{"formula": "an isolated pair of neutral Sb and Au atoms", "case": "lowest electronic state found, relative to the separate atoms", "xc": "scalar-relativistic LDA", "remark": "not checked against measurements", "potential energy of interaction with the atoms 0.4 Å apart [eV]": 8670.6, "potential energy of interaction with the atoms 0.45 Å apart [eV]": 6044.3, "potential energy of interaction with the atoms 0.5 Å apart [eV]": 4363.8, "potential energy of interaction with the atoms 0.6 Å apart [eV]": 2441.2, "potential energy of interaction with the atoms 0.7 Å apart [eV]": 1407.8, "potential energy of interaction with the atoms 0.8 Å apart [eV]": 835.0}
{"formula": "Ar + As system (two neutral atoms in free space)", "case": "state: lowest found, energy reference: free atoms", "xc": "scalar-relativistic ωB97M-V", "remark": "not checked against measurements", "potential energy of interaction with the atoms 0.2 Å apart [eV]": 11018.9, "potential energy of interaction with the atoms 0.25 Å apart [eV]": 6746.7, "potential energy of interaction with the atoms 0.3 Å apart [eV]": 4368.0, "potential energy of interaction with the atoms 0.35 Å apart [eV]": 2984.4, "potential energy of interaction with the atoms 0.4 Å apart [eV]": 2138.3, "potential energy of interaction with the atoms 0.45 Å apart [eV]": 1577.5}
{"formula": "O + Sn system (two neutral atoms in free space)", "case": "state: lowest found, energy reference: free atoms", "xc": "scalar-relativistic CCSD(T)", "remark": "not checked against measurements", "potential energy of interaction with the atoms 0.2 Å apart [eV]": 7500.5, "potential energy of interaction with the atoms 0.25 Å apart [eV]": 4631.6, "potential energy of interaction with the atoms 0.3 Å apart [eV]": 3035.5, "potential energy of interaction with the atoms 0.35 Å apart [eV]": 2102.8, "potential energy of interaction with the atoms 0.4 Å apart [eV]": 1517.3, "potential energy of interaction with the atoms 0.45 Å apart [eV]": 1113.0}
{"formula": "an isolated pair of neutral Rb and Os atoms", "case": "lowest electronic state found, relative to the separate atoms", "xc": "scalar-relativistic MP2", "remark": "not checked against measurements; lacks spin-orbit coupling, which matters here", "potential energy of interaction with the atoms 1.1 Å apart [eV]": 143.6, "potential energy of interaction with the atoms 1.2 Å apart [eV]": 91.18, "potential energy of interaction with the atoms 1.3 Å apart [eV]": 58.29, "potential energy of interaction with the atoms 1.4 Å apart [eV]": 37.31, "potential energy of interaction with the atoms 1.5 Å apart [eV]": 23.71, "potential energy of interaction with the atoms 1.6 Å apart [eV]": 14.62}